According to HSE12s, ZnIn$_4$P$_4$S in R3m has a calculated smallest direct gap of 1.405 eV.